DFT results

| crystal | space group | case | method | VBM depth below vacuum [eV] |
|---|---|---|---|---|
| In2GaAs3 | I-4m2 | (100) facet, d_slab = 4.2 Å | HSE03 | 5.3 |
| double perovskite Ba2ZnMoO6 | - | (110) facet, d_slab = 5.8 Å | WC | 5.2 |